First-principles data

We ran r2SCAN ΔSCF on r2SCAN+rVV10 geometries on an O atom (in C6H20GeHfN3O3; bonded to H and Ge; donating an H bond to N; one of 2 alike) of the adsorbed product of the step Ge-O-H* + Hf(NMe2)4 → Ge-O-Hf(NMe2)3* + HNMe2 (earlier: GeCl4 binds at O-H and loses Cl as HCl, then H2O replaces the grafted group's Cl with OH, releasing HCl (three times)) on (101) surface of α-cristobalite SiO2 with a single-silanol density of 4.9 nm⁻² (coverage 0.61 per nm²) (remark: not checked against measurements; the product may have lower forms) and found that its shift in O 1s core ionisation energy relative to oxygen attached to 2 H in H2O gas is -2.72 eV, its initial-state component of the O 1s binding energy shift with respect to O coordinated by 2 H atoms in gaseous H2O is 0.06 eV and its O 1s final-state shift (screening part only) vs. O bonded to 2 H in H2O(g) is -2.78 eV.
When Cu at the Σ5 (210)[001] symmetric tilt grain boundary in fcc Al (interstitial, 1.12 solute atoms per nm²) is calculated with r2SCAN + Landauer transport (remark: this method missed its lab check on pure metals' clean boundaries; may not be converged), the solute-induced increase in specific grain boundary resistance is -0.005 fΩ m², the resistance-area product is 0.432 fΩ m², the mean reflection coefficient for electrons is 37.9 % and the areal Landauer conductance is 0.8773 ×10¹⁵ S/m².